Q: What does HSE06 give for tetragonal Ag2ZnSiTe4 (space group I-42m, No. 121)?
A: The calculated minimum direct energy gap is 0.922 eV.

Q: What does mBEEF give for LiLa2O3H (space group Immm)?
A: The calculated minimum direct energy gap is 3.221 eV.

Task: estimate the r²SCAN result for Cd4S2SeTe (space group R3m) (-0.75% uniaxial strain along [1-100]).
Answer: strain energy per atom 0.223 meV atom⁻¹ and stress along the uniaxial loading direction (positive for tension) -0.335 GPa

Task: estimate the PET-OMAD-S (machine-learned potential) result for AlB2-type MgB2.
Answer: ΔE_f -0.1 eV per atom
As measured, it has a formation enthalpy of -13.3 kcal/mol (298 K).

Task: estimate the mBEEF result for trigonal HfTi2NbN4 (space group P3m1, No. 156).
Answer: V/N 10 Å³ per atom

Task: estimate the r²SCAN result for CdB2O4 (space group Cccm) (remark: without LO-TO splitting).
Answer: highest optical phonon frequency at Γ 1236 cm⁻¹

Task: estimate the r²SCAN result for InGa4As5 (space group I-4).
Answer: effective mass of electrons 0.04 m_e

Task: estimate the SevenNet-l3i5+D3(BJ) (machine-learned potential) result for tetragonal KSr2AsO (space group P4/mmm, No. 123).
Answer: C44 17.77 GPa, Hill-averaged Poisson ratio 0.253, longitudinal acoustic velocity (polycrystalline average) 4.486 km s⁻¹, polycrystalline transverse sound velocity 2.581 km s⁻¹ and Θ_D (elastic) 292.4 K

Task: estimate the HSE06 result for monoclinic CsHSe (space group P21/m, No. 11).
Answer: calculated bandgap 3.7 eV

Q: What does HSEsol+SOC give for trigonal Cr2MoVN4 (space group P3m1, No. 156) (+2.4% equibiaxial strain in (0001))?
A: The calculated bandgap is 0.0 eV.

Q: What does PBEsol give for hexagonal SrHOCl (space group P63mc, No. 186)?
A: The lowest Γ-point phonon frequency excluding acoustic modes (imaginary reported as negative) is 43.19 cm⁻¹, the average high-frequency dielectric constant is 2.854, the direction-averaged n(0) is 1.689 and the linear birefringence (e-ray index minus o-ray index) is -0.023.

Task: estimate the LDA result for tetragonal Hf2CO (space group P4/nmm, No. 129).
Answer: V/N 12 Å³ per atom